First-principles data

hexafluorobutadiene adsorbed on hydroxylated α-Al2O3(0001), with 15.3 bridging OH per nm², undissociated, 0.73 molecules/nm²; HSE06-D3//r²SCAN+rVV10 (remark: not checked against measurements); Ead (negative values indicate attraction to the surface): -0.57 eV
the reaction CH3* → CH2* + H* on Pt(111); r²SCAN+rVV10//rev-vdW-DF2 (remark: not checked against measurements); reaction energy at infinite separation of the adsorbed species: -0.02 eV
rock-salt magnesium oxide, diffusion of Mg-site Ga via Mg vacancies, path: the lowest for long-range travel, charge -1; DFT (r2SCAN) (remark: a rival form or path lies close; not checked against measurements); energy barrier to migration with the cell volume changed hydrostatically by -1.5%: 2.145 eV; energy barrier to migration with the cell volume changed hydrostatically by +1.5%: 2.019 eV; activation energy for migration in the most favorable orientation, (001) biaxial strain of -2%: 2.122 eV; activation energy for migration in the most favorable orientation, (001) biaxial strain of +2%: 1.862 eV; activation energy for migration in the most favorable orientation, uniaxially stressed along [110] to -1% strain: 2.054 eV; activation energy for migration in the most favorable orientation, uniaxially stressed along [110] to +1% strain: 1.940 eV
the reaction CHOH* → COH* + H* on Mo/N-terminated β-Mo2N(001); optB88-vdW//rev-vdW-DF2 (remark: the same calculation in rev-vdW-DF2 missed its lab check; the program warned about an electronic state; only an estimate, as no saddle converged); forward barrier Ea,fwd, referenced to the adsorbed reactant: 0.39 eV
wurtzite GaN with B on 16.7% of the cation sites, (0001) film at -1% biaxial strain, one quasi-random Ga40B8N48 cell, lowest unconstrained path found for polarization reversal in 48 formula units; DFT (r2SCAN) (remark: not checked against measurements); polarization reversal barrier: 106.9 meV per formula unit
silica (SiO2), O primary knock-on atom (PKA), α-quartz lattice, CN = 2 (Si), N_atoms = 180, T = 0 K, angle of recoil to [0001] ≈ 3°, to an outward bond vector = 68°, impact parameter b = 1.2 Å for O at 3.0 Å along the recoil direction, E_PKA = 14.3 eV, single run; PBEsol on r²SCAN geometries (remark: not checked against measurements); total formation energy of the relaxed residual defects: 7.60 eV
F_i in amorphous InGaZnO4 generated with a cooling rate of 3 K/ps, site of a twofold-coordinated fluoride anion at charge -1, F–Zn distances of 1.97 and 2.06 Å, Fermi energy at the conduction band edge, with respect to ½F2; hybrid DFT (HSE06) (remark: a learned potential made the glass; not checked against measurements; one site in one model); formation energy at charge -1: -3.11 eV
aqueous equilibrium C6H5O7³⁻ ⇌ C6H4O7⁴⁻ + H⁺, ligand, in any protonation state: citrate; PBE0-D3(BJ)/SMD//B3LYP-D4 with 12 explicit outer waters (remark: the method's mean absolute error on like measurements is 1.6 log units); pK_a at 25 °C: 18.9